According to GFN1-xTB (tight binding), ordered Sn0.25Ge0.75 [No. 156] has a V/N of 26.1 Å^3/atom.

At the r2SCAN level, Cd3SeS2 [No. 44] shows a V/N of 26.5 Å^3/atom.

At the PBEsol level, Sc2InGaO6 [R3] shows a V/N of 11.3 Å^3/atom.

According to PBE, BaNi2Bi2O8 [R-3] has a V/N of 17.1 Å^3/atom.